DFT (r2SCAN) run on Ga3FeSc2 [P-1] finished: average Sc Bader charge = 1.50 e, average Fe Bader charge = -0.55 e, average Ga Bader charge = -0.82 e
r2SCAN+rVV10 run on C8H6IN3 [Pna21] finished: average C Bader charge = 0.13 e, average H Bader charge = 0.08 e, average N Bader charge = -0.59 e, average I Bader charge = 0.25 e
DFT (r2SCAN) run on ScAs3O9 [Cc] finished: average Sc Bader charge = 2.22 e, average As Bader charge = 2.88 e, average O Bader charge = -1.21 e
DFT (r2SCAN) run on Y3Mg3Zn2Ga [P-62m] finished: average Y Bader charge = 1.49 e, average Mg Bader charge = 1.29 e, average Zn Bader charge = -2.56 e, average Ga Bader charge = -3.21 e